Relaxed structures from a DFT study of La on Mo's site in free-standing monolayer 2H-MoSe2

They can include metastable forms and reference structures, such as a clean host or a free molecule. Learned potentials proposed many of the starting structures, and made any amorphous part.

A slab (LaMo35Se72, charge -1, net moment 2 μB), relaxed in HSE06:
108
Lattice="19.6876 0 0 -9.8438 17.05 0 0 0 19" pbc="T T F"
Se 0.001 2.256 7.738
Se -7.923 15.94 7.745
Se 7.926 15.943 7.748
Se -1.667 4.874 7.827
Se 1.668 4.875 7.826
Se -3.29 7.616 7.842
Se 0 7.638 7.84
Se 3.29 7.616 7.842
Se 9.844 7.57 7.849
Se -4.899 10.402 7.839
Se -1.633 10.429 7.842
Se 1.634 10.429 7.842
Se 4.9 10.402 7.839
Se -6.495 13.186 7.846
Se -3.244 13.236 7.842
Se 3.245 13.236 7.842
Se 6.496 13.187 7.846
Se 0 13.253 7.842
Se -4.802 16.059 7.829
Se -1.611 16.092 7.843
Se 1.611 16.092 7.843
Se 4.803 16.06 7.831
Se 3.244 1.871 7.898
Se 6.564 1.896 7.851
Se 9.844 1.897 7.851
Se 13.122 1.896 7.851
Se 16.442 1.872 7.898
Se 4.925 4.737 7.851
Se 8.205 4.735 7.851
Se 11.484 4.735 7.851
Se 14.763 4.737 7.852
Se 6.564 7.573 7.851
Se 13.124 7.574 7.851
Se 8.199 10.404 7.853
Se 11.49 10.404 7.854
Se 9.845 13.252 7.872
La 0.005 0.019 9.5
Mo 4.922 2.842 9.5
Mo 8.205 2.842 9.5
Mo 11.483 2.842 9.5
Mo 14.765 2.842 9.5
Mo -1.656 3.047 9.5
Mo 1.655 3.048 9.5
Mo -3.303 5.745 9.5
Mo 3.304 5.744 9.5
Mo 6.563 5.681 9.5
Mo 9.844 5.68 9.5
Mo 13.125 5.682 9.5
Mo 0.001 5.774 9.5
Mo -4.92 8.531 9.5
Mo 4.92 8.531 9.5
Mo 8.205 8.512 9.5
Mo 11.484 8.512 9.5
Mo -1.643 8.554 9.5
Mo 1.643 8.555 9.5
Mo -6.521 11.316 9.501
Mo 6.522 11.317 9.5
Mo 9.844 11.35 9.5
Mo -3.264 11.353 9.501
Mo 0 11.37 9.501
Mo 3.265 11.354 9.501
Mo -8.12 14.098 9.5
Mo 8.123 14.099 9.5
Mo -4.858 14.174 9.501
Mo -1.621 14.197 9.501
Mo 1.622 14.197 9.501
Mo 4.858 14.174 9.501
Mo -6.399 16.954 9.5
Mo -3.226 17.04 9.5
Mo 0 17.048 9.501
Mo 3.225 17.041 9.501
Mo 6.403 16.955 9.5
Se 3.244 1.871 11.101
Se 6.564 1.897 11.149
Se 13.123 1.896 11.15
Se 16.442 1.872 11.102
Se 4.924 4.737 11.149
Se 8.204 4.735 11.15
Se 11.484 4.736 11.15
Se 14.763 4.737 11.149
Se 6.564 7.573 11.149
Se 13.124 7.574 11.15
Se 8.198 10.404 11.148
Se 11.49 10.404 11.147
Se 9.845 13.252 11.129
Se 9.844 1.897 11.15
Se -1.667 4.874 11.173
Se 1.668 4.875 11.173
Se -3.289 7.616 11.159
Se 0 7.638 11.16
Se 3.29 7.616 11.158
Se 9.844 7.57 11.152
Se -4.899 10.402 11.162
Se -1.633 10.429 11.159
Se 1.634 10.429 11.159
Se 4.9 10.402 11.162
Se -6.495 13.186 11.155
Se -3.244 13.236 11.159
Se 3.245 13.236 11.159
Se 6.497 13.187 11.155
Se 0 13.253 11.159
Se -4.802 16.059 11.172
Se -1.611 16.092 11.158
Se 1.611 16.092 11.158
Se 4.803 16.06 11.17
Se 0.001 2.256 11.262
Se -7.923 15.941 11.255
Se 7.927 15.943 11.252

A slab (LaMo35Se72, charge -1, net moment 4 μB), relaxed in HSE06:
108
Lattice="19.6876 0 0 -9.8438 17.05 0 0 0 19" pbc="T T F"
Se 0.002 2.253 7.755
Se -1.665 4.89 7.818
Se 1.667 4.89 7.818
Se -3.29 7.615 7.845
Se 0 7.645 7.842
Se 3.29 7.615 7.844
Se -4.895 10.394 7.845
Se -1.631 10.426 7.843
Se 1.629 10.426 7.842
Se 4.894 10.393 7.845
Se -6.444 13.163 7.819
Se -3.225 13.228 7.843
Se -0.001 13.249 7.843
Se 3.223 13.228 7.843
Se 6.442 13.161 7.819
Se -7.896 15.925 7.755
Se 7.892 15.922 7.755
Se -4.777 16.048 7.818
Se 4.776 16.047 7.819
Se -1.605 16.092 7.845
Se 1.604 16.092 7.846
Se 3.234 1.867 7.911
Se 6.564 1.896 7.855
Se 9.845 1.899 7.853
Se 13.125 1.895 7.856
Se 16.457 1.865 7.914
Se 4.924 4.737 7.854
Se 8.205 4.737 7.854
Se 11.484 4.736 7.855
Se 14.765 4.735 7.856
Se 6.567 7.575 7.853
Se 9.844 7.576 7.854
Se 13.121 7.575 7.853
Se 8.204 10.417 7.855
Se 11.484 10.418 7.855
Se 9.843 13.316 7.912
Mo 9.844 -0.001 9.504
La 19.685 0.001 9.496
Mo 4.925 2.844 9.502
Mo 8.206 2.842 9.503
Mo 11.483 2.842 9.503
Mo 14.764 2.842 9.503
Mo -1.639 3.08 9.501
Mo 1.643 3.08 9.501
Mo -3.3 5.745 9.503
Mo 3.301 5.746 9.502
Mo 6.565 5.684 9.503
Mo 9.845 5.683 9.503
Mo 13.124 5.684 9.503
Mo 0.001 5.785 9.502
Mo -4.921 8.526 9.504
Mo 4.921 8.525 9.503
Mo 8.203 8.523 9.503
Mo 11.485 8.523 9.503
Mo -1.643 8.557 9.503
Mo 1.643 8.557 9.503
Mo -6.519 11.32 9.503
Mo -3.256 11.349 9.504
Mo 3.255 11.349 9.504
Mo 6.518 11.318 9.503
Mo -0.001 11.367 9.504
Mo 9.843 11.363 9.503
Mo -8 14.089 9.502
Mo 7.998 14.088 9.502
Mo -4.836 14.159 9.503
Mo -1.613 14.195 9.504
Mo 1.612 14.194 9.504
Mo 4.833 14.157 9.503
Mo -6.357 16.933 9.501
Mo 6.357 16.93 9.502
Mo -3.219 17.036 9.503
Mo 3.218 17.035 9.504
Se 3.233 1.867 11.09
Se 16.459 1.865 11.09
Se 4.924 4.736 11.15
Se 9.843 13.317 11.091
Se 6.563 1.896 11.15
Se 9.844 1.899 11.153
Se 13.125 1.895 11.151
Se 0.002 2.248 11.244
Se 8.205 4.737 11.152
Se 11.484 4.736 11.152
Se 14.765 4.735 11.151
Se -1.664 4.888 11.186
Se 1.667 4.889 11.186
Se -3.29 7.614 11.162
Se 0 7.644 11.164
Se 3.29 7.614 11.161
Se 6.567 7.575 11.153
Se 9.844 7.576 11.152
Se 13.121 7.575 11.154
Se -4.895 10.394 11.162
Se -1.631 10.426 11.165
Se 1.629 10.426 11.165
Se 4.894 10.393 11.162
Se 8.204 10.417 11.151
Se 11.483 10.418 11.151
Se -6.445 13.165 11.186
Se -3.226 13.229 11.164
Se -0.001 13.249 11.165
Se 3.224 13.228 11.164
Se 6.443 13.162 11.186
Se -7.9 15.928 11.244
Se 7.897 15.924 11.245
Se -4.779 16.049 11.187
Se 4.778 16.047 11.187
Se -1.606 16.092 11.162
Se 1.604 16.092 11.162

A slab (LaMo35Se72, charge -1), relaxed in HSE06:
108
Lattice="19.6876 0 0 -9.8438 17.05 0 0 0 19" pbc="T T F"
Se 0.001 2.253 7.741
Se -7.921 15.939 7.75
Se -1.668 4.874 7.829
Se 1.669 4.874 7.829
Se -3.289 7.616 7.842
Se 0 7.638 7.84
Se 3.29 7.616 7.842
Se 9.844 7.571 7.849
Se -4.898 10.401 7.839
Se -1.632 10.428 7.842
Se 1.633 10.429 7.842
Se 4.899 10.401 7.839
Se -6.492 13.185 7.846
Se -3.243 13.235 7.842
Se 3.244 13.236 7.842
Se 6.493 13.185 7.845
Se 0 13.253 7.842
Se 7.922 15.94 7.75
Se -4.8 16.06 7.831
Se -1.61 16.092 7.843
Se 1.61 16.092 7.843
Se 4.8 16.06 7.831
Se 3.248 1.873 7.897
Se 6.566 1.896 7.851
Se 9.844 1.897 7.851
Se 13.122 1.896 7.851
Se 16.439 1.873 7.897
Se 4.925 4.738 7.851
Se 8.205 4.736 7.851
Se 11.484 4.736 7.851
Se 14.763 4.738 7.851
Se 6.564 7.574 7.851
Se 13.124 7.574 7.851
Se 8.198 10.404 7.853
Se 11.49 10.404 7.854
Se 9.844 13.253 7.872
La 0.001 0.015 9.5
Mo 4.923 2.842 9.5
Mo 8.205 2.842 9.5
Mo 11.483 2.842 9.5
Mo 14.764 2.842 9.5
Mo -1.657 3.044 9.5
Mo 1.657 3.044 9.5
Mo -3.304 5.745 9.5
Mo 3.305 5.745 9.5
Mo 6.564 5.681 9.5
Mo 9.844 5.68 9.5
Mo 13.125 5.682 9.5
Mo 0.001 5.774 9.5
Mo -4.919 8.531 9.5
Mo 4.92 8.531 9.5
Mo 8.205 8.512 9.5
Mo 11.484 8.512 9.5
Mo -1.642 8.554 9.5
Mo 1.643 8.554 9.5
Mo -6.52 11.316 9.501
Mo 6.521 11.316 9.5
Mo -3.263 11.353 9.501
Mo 0.001 11.369 9.5
Mo 3.264 11.353 9.5
Mo 9.844 11.35 9.5
Mo -8.117 14.097 9.5
Mo 8.118 14.098 9.5
Mo -4.856 14.172 9.501
Mo -1.62 14.196 9.501
Mo 1.621 14.196 9.501
Mo 4.857 14.173 9.5
Mo -6.398 16.957 9.5
Mo -3.223 17.041 9.5
Mo 0 17.047 9.501
Mo 3.222 17.041 9.501
Mo 6.399 16.956 9.5
Se 3.248 1.873 11.104
Se 6.566 1.897 11.15
Se 13.122 1.896 11.149
Se 16.44 1.872 11.103
Se 4.925 4.738 11.149
Se 8.205 4.736 11.15
Se 11.483 4.736 11.15
Se 14.763 4.738 11.149
Se 6.564 7.574 11.149
Se 13.124 7.574 11.15
Se 8.198 10.404 11.147
Se 11.49 10.404 11.147
Se 9.844 13.253 11.128
Se 9.844 1.897 11.15
Se -1.668 4.874 11.172
Se 1.669 4.874 11.171
Se -3.289 7.616 11.159
Se 0.001 7.637 11.16
Se 3.29 7.616 11.159
Se 9.844 7.571 11.151
Se -4.898 10.401 11.162
Se -1.632 10.428 11.159
Se 1.634 10.428 11.159
Se 4.9 10.401 11.162
Se -6.493 13.185 11.156
Se -3.243 13.235 11.159
Se 3.244 13.236 11.159
Se 6.494 13.185 11.155
Se 0 13.252 11.159
Se 7.923 15.94 11.25
Se -4.8 16.06 11.171
Se -1.61 16.092 11.159
Se 1.61 16.092 11.159
Se 4.801 16.06 11.169
Se 0.001 2.253 11.259
Se -7.921 15.939 11.25

A slab (LaMo35Se72, charge -2, net moment 1 μB), relaxed in r2SCAN+rVV10:
108
Lattice="19.822 0 0 -9.911 17.1663 0 0 0 19" pbc="T T F"
Se 0.002 2.232 7.745
Se -7.982 16.054 7.729
Se 7.98 16.05 7.745
Se 6.618 1.906 7.848
Se 9.916 1.908 7.845
Se 13.217 1.907 7.846
Se 4.961 4.774 7.847
Se 8.264 4.768 7.845
Se 11.566 4.768 7.846
Se 14.869 4.768 7.846
Se -1.673 4.894 7.829
Se 1.683 4.876 7.834
Se 6.611 7.628 7.846
Se 9.914 7.627 7.845
Se 13.218 7.627 7.845
Se -3.305 7.664 7.835
Se 0.006 7.679 7.834
Se 3.311 7.662 7.833
Se -4.927 10.473 7.833
Se -1.64 10.496 7.835
Se 1.645 10.496 7.835
Se 4.932 10.47 7.833
Se 8.258 10.484 7.847
Se 11.57 10.484 7.848
Se -6.527 13.278 7.835
Se -3.263 13.329 7.836
Se 0.002 13.34 7.835
Se 3.265 13.324 7.834
Se 6.531 13.273 7.835
Se -4.851 16.182 7.835
Se -1.621 16.198 7.833
Se 1.622 16.198 7.835
Se 4.837 16.17 7.828
Se 3.297 1.898 7.874
Se 16.557 1.886 7.889
Se 9.916 13.364 7.874
Mo 4.963 2.863 9.501
Mo 8.268 2.863 9.501
Mo 11.566 2.86 9.501
Mo 14.872 2.859 9.501
Mo -1.652 3.041 9.501
Mo 1.691 3.007 9.5
Mo 6.614 5.723 9.501
Mo 9.915 5.721 9.501
Mo 13.218 5.721 9.501
Mo -3.321 5.783 9.501
Mo 0.003 5.802 9.501
Mo 3.325 5.786 9.501
Mo -4.947 8.588 9.501
Mo -1.648 8.609 9.501
Mo 1.657 8.608 9.501
Mo 4.951 8.587 9.501
Mo 8.262 8.578 9.501
Mo 11.567 8.576 9.501
Mo -6.559 11.398 9.501
Mo -3.28 11.431 9.501
Mo 0.002 11.444 9.5
Mo 3.285 11.429 9.501
Mo 6.563 11.395 9.501
Mo 9.914 11.438 9.501
Mo -8.146 14.204 9.5
Mo 8.153 14.2 9.5
Mo -4.89 14.269 9.501
Mo -1.627 14.293 9.501
Mo 1.633 14.29 9.501
Mo 4.889 14.264 9.501
Mo -6.462 17.121 9.5
Mo -3.239 17.15 9.501
Mo 6.452 17.078 9.5
La -9.89 17.155 9.499
Mo 0.001 17.159 9.501
Mo 3.243 17.153 9.501
Se 3.297 1.898 11.126
Se 16.557 1.886 11.112
Se 9.917 13.364 11.127
Se 6.618 1.906 11.154
Se 9.915 1.908 11.156
Se 13.217 1.907 11.156
Se 4.961 4.774 11.154
Se 8.264 4.769 11.157
Se 11.566 4.768 11.156
Se 14.869 4.768 11.156
Se -1.673 4.894 11.173
Se 1.683 4.875 11.167
Se 6.611 7.628 11.155
Se 9.914 7.627 11.157
Se 13.218 7.627 11.156
Se -3.305 7.664 11.166
Se 0.006 7.679 11.167
Se 3.31 7.662 11.168
Se -4.927 10.473 11.168
Se -1.64 10.496 11.166
Se 1.645 10.496 11.166
Se 4.932 10.47 11.168
Se 8.258 10.484 11.154
Se 11.57 10.484 11.154
Se -6.527 13.278 11.166
Se -3.263 13.329 11.166
Se 0.002 13.34 11.166
Se 3.265 13.324 11.167
Se 6.531 13.273 11.167
Se -4.851 16.182 11.166
Se -1.621 16.198 11.168
Se 1.622 16.198 11.166
Se 4.837 16.17 11.173
Se 0.002 2.231 11.254
Se -7.983 16.054 11.271
Se 7.981 16.051 11.255

A slab (LaMo35Se72, charge -2, net moment 1 μB), relaxed in HSE06:
108
Lattice="19.6876 0 0 -9.8438 17.05 0 0 0 19" pbc="T T F"
Se 0.001 2.224 7.741
Se -7.936 15.948 7.724
Se 7.92 15.937 7.741
Se 1.669 4.841 7.842
Se -1.662 4.864 7.832
Se -3.286 7.613 7.843
Se 0.003 7.628 7.841
Se 3.285 7.611 7.84
Se -4.898 10.405 7.841
Se -1.633 10.427 7.843
Se 1.631 10.425 7.843
Se 4.896 10.4 7.84
Se -6.493 13.194 7.844
Se -3.249 13.242 7.843
Se 3.24 13.233 7.841
Se 6.487 13.184 7.843
Se -0.003 13.251 7.843
Se -4.829 16.076 7.843
Se -1.616 16.089 7.841
Se 1.608 16.089 7.843
Se 4.8 16.056 7.832
Se 3.276 1.888 7.881
Se 6.572 1.893 7.854
Se 9.847 1.894 7.853
Se 13.127 1.893 7.853
Se 16.45 1.869 7.902
Se 4.927 4.744 7.854
Se 8.207 4.736 7.851
Se 11.486 4.735 7.852
Se 14.768 4.735 7.853
Se 6.564 7.577 7.853
Se 9.845 7.574 7.851
Se 13.126 7.575 7.853
Se 8.198 10.411 7.854
Se 11.49 10.411 7.854
Se 9.847 13.268 7.881
Mo 4.931 2.846 9.5
Mo 8.211 2.844 9.5
Mo 11.488 2.84 9.5
Mo 14.77 2.839 9.5
Mo -1.636 3.032 9.5
Mo 1.684 2.984 9.5
Mo -3.3 5.742 9.5
Mo 3.301 5.748 9.5
Mo 6.569 5.685 9.5
Mo 9.846 5.682 9.5
Mo 13.128 5.681 9.5
Mo 0 5.764 9.5
Mo -4.917 8.531 9.5
Mo 4.914 8.529 9.5
Mo 8.205 8.518 9.5
Mo 11.486 8.516 9.5
Mo -1.639 8.551 9.5
Mo 1.643 8.551 9.5
Mo -6.52 11.323 9.501
Mo 6.517 11.317 9.5
Mo -3.263 11.356 9.501
Mo -0.001 11.367 9.501
Mo 3.26 11.352 9.5
Mo 9.844 11.356 9.5
Mo -8.105 14.109 9.501
Mo 8.103 14.099 9.5
Mo -4.865 14.175 9.501
Mo -1.622 14.197 9.501
Mo 1.619 14.194 9.501
Mo 4.852 14.168 9.501
La -9.829 17.042 9.499
Mo -6.428 17.014 9.5
Mo -3.222 17.034 9.501
Mo -0.003 17.042 9.501
Mo 3.221 17.037 9.501
Mo 6.4 16.95 9.5
Se 3.276 1.889 11.119
Se 6.572 1.894 11.147
Se 9.847 1.895 11.148
Se 13.127 1.893 11.149
Se 16.451 1.869 11.098
Se 4.927 4.744 11.147
Se 8.207 4.736 11.149
Se 11.486 4.735 11.148
Se 14.768 4.735 11.148
Se 6.564 7.577 11.148
Se 9.845 7.574 11.15
Se 13.126 7.575 11.148
Se 8.198 10.41 11.147
Se 11.49 10.411 11.146
Se 9.846 13.268 11.12
Se 1.669 4.84 11.158
Se -1.662 4.864 11.169
Se -3.286 7.613 11.158
Se 0.003 7.628 11.159
Se 3.285 7.611 11.161
Se -4.898 10.405 11.16
Se -1.633 10.427 11.158
Se 1.631 10.425 11.158
Se 4.896 10.4 11.161
Se -6.493 13.194 11.158
Se -3.248 13.242 11.158
Se 3.24 13.233 11.16
Se 6.487 13.184 11.158
Se -0.003 13.251 11.158
Se -4.829 16.076 11.158
Se -1.616 16.089 11.16
Se 1.608 16.089 11.158
Se 4.801 16.056 11.169
Se 0.001 2.223 11.259
Se -7.937 15.949 11.276
Se 7.921 15.937 11.258

A slab (LaMo35Se72, charge +2, net moment 1 μB), relaxed in HSE06:
108
Lattice="19.6876 0 0 -9.8438 17.05 0 0 0 19" pbc="T T F"
Se -0.002 2.451 7.679
Se -7.73 15.827 7.679
Se 7.7 15.813 7.683
Se 3.306 1.912 7.896
Se 16.432 1.878 7.923
Se 1.694 4.937 7.903
Se -1.691 4.951 7.895
Se -6.404 13.113 7.894
Se 6.39 13.1 7.889
Se 9.839 13.289 7.92
Se 4.697 16.037 7.889
Se -4.725 16.052 7.901
Se 6.602 1.903 7.958
Se 9.844 1.9 7.981
Se 13.099 1.904 7.961
Se 8.213 4.744 7.979
Se 11.476 4.742 7.982
Se 4.946 4.769 7.959
Se 14.747 4.757 7.96
Se -3.296 7.627 7.987
Se 3.294 7.629 7.982
Se 6.565 7.578 7.982
Se 9.843 7.57 7.982
Se 13.122 7.577 7.98
Se 0.001 7.662 7.979
Se -4.889 10.385 7.986
Se -1.63 10.428 7.996
Se 1.624 10.426 7.996
Se 4.884 10.378 7.985
Se 8.196 10.393 7.961
Se 11.492 10.394 7.959
Se -3.209 13.223 7.977
Se -0.004 13.247 7.995
Se 3.199 13.215 7.977
Se -1.592 16.091 7.98
Se 1.585 16.093 7.984
La 19.682 0.003 9.014
Mo 1.688 3.037 9.498
Mo -1.659 3.083 9.516
Mo -8.007 14.076 9.512
Mo 7.996 14.055 9.504
Mo 6.325 16.949 9.507
Mo -6.374 16.997 9.497
Mo 9.84 0.013 9.647
Mo 11.481 2.843 9.631
Mo 14.764 2.846 9.585
Mo 4.937 2.852 9.58
Mo 8.213 2.85 9.63
Mo -3.303 5.724 9.622
Mo 3.308 5.74 9.62
Mo 6.573 5.69 9.631
Mo 9.844 5.685 9.636
Mo 13.123 5.688 9.631
Mo -0.004 5.759 9.598
Mo 4.929 8.518 9.649
Mo 8.201 8.524 9.631
Mo 11.486 8.522 9.631
Mo 14.753 8.52 9.648
Mo -6.54 11.33 9.621
Mo 6.532 11.326 9.62
Mo 9.845 11.365 9.584
Mo -4.861 14.17 9.596
Mo 4.85 14.169 9.596
Mo -3.222 17.048 9.618
Mo 3.23 17.047 9.62
Mo 1.648 8.55 9.652
Mo -1.646 8.551 9.652
Mo 3.259 11.348 9.651
Mo -3.263 11.352 9.652
Mo -0.003 11.368 9.663
Mo -1.618 14.205 9.651
Mo 1.611 14.202 9.651
Se 16.475 1.849 11.136
Se 3.241 1.873 11.141
Se -0.005 2.071 11.087
Se 9.837 13.345 11.133
Se -8.057 16.014 11.085
Se 8.017 15.998 11.076
Se 1.658 4.801 11.249
Se -4.859 16.088 11.247
Se 6.554 1.908 11.263
Se 9.843 1.912 11.296
Se 13.142 1.909 11.265
Se 4.928 4.724 11.263
Se 8.206 4.739 11.289
Se 11.483 4.738 11.287
Se 14.763 4.716 11.267
Se -1.652 4.826 11.269
Se -3.296 7.592 11.301
Se 0.002 7.606 11.295
Se 3.293 7.592 11.306
Se 6.576 7.571 11.297
Se 9.843 7.578 11.287
Se 13.111 7.571 11.298
Se -4.919 10.404 11.3
Se -1.64 10.423 11.321
Se 1.635 10.421 11.32
Se 4.914 10.399 11.301
Se 8.223 10.43 11.265
Se 11.464 10.429 11.267
Se -6.495 13.21 11.266
Se 3.249 13.245 11.294
Se 6.485 13.202 11.267
Se -3.259 13.253 11.294
Se -0.004 13.259 11.319
Se -1.625 16.109 11.304
Se 1.617 16.109 11.3
Se 4.829 16.067 11.268

A slab (LaMo35Se72, charge +2, net moment 1 μB), relaxed in rev-vdW-DF2:
108
Lattice="19.8217 0 0 -9.9108 17.1661 0 0 0 19" pbc="T T F"
Se 6.611 1.915 7.823
Se 9.911 1.916 7.814
Se 13.21 1.916 7.823
Se -0.001 2.286 7.766
Se 4.964 4.766 7.824
Se 8.262 4.771 7.822
Se 11.559 4.771 7.822
Se 14.857 4.767 7.823
Se -1.685 4.925 7.791
Se 1.685 4.923 7.791
Se 6.616 7.625 7.815
Se 9.911 7.623 7.819
Se 13.206 7.625 7.815
Se -3.318 7.664 7.814
Se 0.001 7.691 7.815
Se 3.318 7.664 7.814
Se -4.933 10.462 7.812
Se -1.643 10.497 7.81
Se 1.645 10.497 7.81
Se 4.934 10.463 7.812
Se 8.261 10.476 7.822
Se 11.562 10.476 7.822
Se -6.508 13.252 7.802
Se -3.255 13.322 7.815
Se 0.001 13.341 7.81
Se 3.257 13.322 7.815
Se 6.51 13.254 7.801
Se -7.95 16.034 7.764
Se 7.952 16.037 7.764
Se -4.814 16.164 7.792
Se -1.618 16.208 7.816
Se 1.619 16.208 7.815
Se 4.814 16.165 7.792
Se 3.256 1.883 7.861
Se 16.564 1.885 7.859
Se 9.912 13.37 7.851
La 0.003 0.007 9.505
Mo 9.911 0.013 9.497
Mo 4.947 2.854 9.498
Mo 8.265 2.86 9.497
Mo 11.557 2.861 9.497
Mo 14.874 2.855 9.497
Mo -1.688 3.091 9.498
Mo 1.687 3.091 9.499
Mo 6.607 5.726 9.497
Mo 9.911 5.723 9.497
Mo 13.214 5.726 9.497
Mo -3.329 5.773 9.497
Mo 0.001 5.801 9.497
Mo 3.328 5.773 9.497
Mo -1.659 8.611 9.496
Mo 1.66 8.612 9.496
Mo 4.966 8.578 9.497
Mo 8.259 8.574 9.497
Mo 11.563 8.574 9.497
Mo 14.856 8.578 9.496
Mo -6.572 11.392 9.497
Mo -3.285 11.425 9.496
Mo 0.001 11.444 9.496
Mo 3.286 11.425 9.496
Mo 6.573 11.393 9.497
Mo 9.911 11.435 9.497
Mo -8.117 14.171 9.498
Mo 8.118 14.172 9.498
Mo -4.888 14.268 9.497
Mo -1.625 14.296 9.497
Mo 1.627 14.297 9.496
Mo 4.89 14.268 9.497
Mo -6.403 17.081 9.499
Mo 6.404 17.082 9.497
Mo -3.254 17.161 9.497
Mo 3.254 17.163 9.497
Se 3.257 1.884 11.137
Se 16.564 1.885 11.135
Se 9.911 13.369 11.144
Se 6.612 1.915 11.171
Se 9.911 1.916 11.18
Se 13.21 1.916 11.171
Se -0.001 2.29 11.234
Se 4.965 4.767 11.171
Se 8.263 4.771 11.171
Se 11.559 4.771 11.171
Se 14.857 4.767 11.171
Se -1.686 4.926 11.203
Se 1.686 4.926 11.204
Se 6.616 7.625 11.179
Se 9.911 7.623 11.174
Se 13.206 7.625 11.178
Se -3.318 7.664 11.179
Se 0.001 7.692 11.178
Se 3.318 7.665 11.179
Se -4.932 10.462 11.182
Se -1.643 10.497 11.182
Se 1.645 10.497 11.183
Se 4.934 10.463 11.181
Se 8.26 10.476 11.172
Se 11.562 10.476 11.172
Se -6.507 13.251 11.193
Se -3.254 13.321 11.178
Se 0.001 13.341 11.183
Se 3.256 13.322 11.178
Se 6.508 13.252 11.193
Se -7.946 16.031 11.236
Se 7.948 16.034 11.234
Se -4.812 16.164 11.203
Se -1.618 16.208 11.177
Se 1.619 16.208 11.178
Se 4.814 16.165 11.202

A slab (LaMo35Se72, charge +1), relaxed in rev-vdW-DF2:
108
Lattice="19.8217 0 0 -9.9108 17.1661 0 0 0 19" pbc="T T F"
Se -7.933 16.026 7.745
Se 6.619 1.913 7.848
Se 9.91 1.915 7.844
Se 13.207 1.915 7.847
Se -0.004 2.278 7.762
Se 4.966 4.774 7.846
Se 8.263 4.772 7.848
Se 14.855 4.772 7.847
Se -1.687 4.923 7.816
Se 1.687 4.91 7.821
Se 6.613 7.626 7.846
Se 9.91 7.625 7.848
Se 13.207 7.627 7.844
Se -3.316 7.666 7.842
Se 0.002 7.688 7.841
Se 3.315 7.665 7.839
Se -4.931 10.464 7.841
Se -1.642 10.496 7.841
Se 1.643 10.495 7.841
Se 4.931 10.463 7.84
Se 8.26 10.479 7.847
Se 11.563 10.478 7.848
Se -6.502 13.252 7.823
Se -3.254 13.323 7.842
Se 0 13.34 7.841
Se 3.254 13.32 7.841
Se 6.503 13.25 7.822
Se 7.934 16.031 7.761
Se -4.816 16.171 7.823
Se -1.617 16.204 7.842
Se 1.614 16.205 7.843
Se 4.803 16.165 7.817
Se 3.285 1.893 7.871
Se 16.554 1.886 7.879
Se 11.557 4.771 7.85
Se 9.913 13.376 7.871
Mo 9.91 0.008 9.525
Mo 4.96 2.863 9.517
Mo 8.266 2.864 9.523
Mo 11.558 2.861 9.523
Mo 14.87 2.86 9.517
Mo -1.674 3.077 9.509
Mo 1.688 3.051 9.509
Mo 6.612 5.725 9.522
Mo 9.909 5.724 9.523
Mo 13.212 5.726 9.523
Mo -3.33 5.774 9.521
Mo -0.002 5.8 9.518
Mo 3.329 5.778 9.52
Mo -1.656 8.609 9.524
Mo 1.659 8.608 9.524
Mo 4.959 8.581 9.524
Mo 8.259 8.578 9.522
Mo 11.563 8.576 9.523
Mo 14.858 8.581 9.524
Mo -6.572 11.396 9.522
Mo -3.284 11.427 9.525
Mo 0.001 11.443 9.526
Mo 3.285 11.426 9.524
Mo 6.572 11.394 9.521
Mo 9.911 11.441 9.518
Mo -8.109 14.18 9.511
Mo 8.112 14.179 9.51
Mo -4.888 14.266 9.52
Mo -1.627 14.296 9.525
Mo 1.628 14.296 9.525
Mo 4.888 14.267 9.519
Mo -6.423 17.1 9.51
Mo 6.408 17.078 9.509
La -9.892 17.153 9.465
Mo -3.244 17.16 9.522
Mo 3.245 17.163 9.521
Se 16.561 1.883 11.144
Se 3.279 1.891 11.152
Se 6.614 1.914 11.194
Se 9.91 1.916 11.203
Se 13.212 1.916 11.194
Se -0.003 2.244 11.235
Se 4.964 4.77 11.194
Se 8.262 4.771 11.198
Se 11.558 4.771 11.196
Se 14.858 4.767 11.194
Se -1.683 4.91 11.217
Se 1.684 4.897 11.211
Se 6.614 7.626 11.2
Se 9.91 7.626 11.198
Se 13.207 7.626 11.202
Se -3.316 7.662 11.205
Se 0.002 7.682 11.204
Se 3.315 7.661 11.207
Se -4.934 10.466 11.207
Se -1.643 10.495 11.21
Se 1.645 10.494 11.209
Se 4.934 10.465 11.207
Se 8.262 10.483 11.194
Se 11.56 10.482 11.194
Se -6.511 13.262 11.213
Se -3.259 13.325 11.205
Se 0.001 13.341 11.21
Se 3.259 13.323 11.205
Se 6.512 13.26 11.212
Se 9.913 13.383 11.153
Se 7.965 16.048 11.237
Se -4.83 16.174 11.213
Se -1.62 16.206 11.207
Se 1.618 16.207 11.205
Se 4.818 16.169 11.217
Se -7.966 16.045 11.255
